Simulation summary

## Na3BiPu2Te6 [C2/m, #12]
r2SCAN+rVV10 results
electron density of states mass: 16 m_e
effective density of conduction states at 300 K: 1.5e+21 per cm³
distance to the next conduction band of its spin: 0.00 eV
hole mass: 2.6 m_e
hole density of states mass: 2.6 m_e
effective density of valence states at 300 K: 1.1e+20 per cm³

## MgAl6O10 [Cm, #8]
DFT (r2SCAN) results
electron density of states mass: 0.52 m_e
effective density of conduction states at 300 K: 9.4e+18 per cm³
distance to the next conduction band: 0.33 eV
hole mass: 3.9 m_e
hole density of states mass: 4.6 m_e
effective density of valence states at 300 K: 2.5e+20 per cm³

## Cs4MnAs2S8 [P-1, #2]
r2SCAN+rVV10 results
electron density of states mass: 2.7 m_e
effective density of conduction states at 300 K: 1.1e+20 per cm³
distance to the next conduction band of its spin: 0.04 eV
hole density of states mass: 15 m_e
effective density of valence states at 300 K: 1.4e+21 per cm³
distance to the next valence band of its spin: 0.00 eV

## Ba5Hf2N6 [P-1, #2]
DFT (r2SCAN) results
electron density of states mass: 0.56 m_e
effective density of conduction states at 300 K: 1.1e+19 per cm³
distance to the next conduction band: 0.58 eV
hole mass: 4.9 m_e
hole density of states mass: 7.5 m_e
effective density of valence states at 300 K: 5.1e+20 per cm³

## Ba6Ti2Nb10Si8O51 [P1, #1]
DFT (r2SCAN) results
electron density of states mass: 5.8 m_e
effective density of conduction states at 300 K: 3.5e+20 per cm³
distance to the next conduction band: 0.10 eV
hole mass: 7.9 m_e
hole density of states mass: 9.7 m_e
effective density of valence states at 300 K: 7.6e+20 per cm³

## CsTlSnSe2 [C2/m, #12]
r2SCAN+rVV10 results
electron density of states mass: 0.47 m_e
effective density of conduction states at 300 K: 8e+18 per cm³
distance to the next conduction band: 1.14 eV
hole mass: 1.3 m_e
hole density of states mass: 3.0 m_e
effective density of valence states at 300 K: 1.3e+20 per cm³

## TlAuSe [Pmma, #51]
r2SCAN+rVV10 results
electron density of states mass: 0.24 m_e
effective density of conduction states at 300 K: 3e+18 per cm³
distance to the next conduction band: 0.14 eV
hole mass: 0.49 m_e
hole density of states mass: 2.0 m_e
effective density of valence states at 300 K: 7.3e+19 per cm³

## K3BiNp2Se6 [C2/m, #12]
r2SCAN+rVV10 results
electron density of states mass: 5.2 m_e
effective density of conduction states at 300 K: 2.9e+20 per cm³
distance to the next conduction band of its spin: 0.00 eV
hole mass: 11 m_e
hole density of states mass: 13 m_e
effective density of valence states at 300 K: 1.2e+21 per cm³